metanatrolite (Na2Al2Si3O10) in C2 by HSE06 → high-frequency relative permittivity 2.35, optical refractive index 1.53, n_max − n_min 0.010, sub-bandgap reflectance 0.044, optical polarizability 15.7 Å³ per formula unit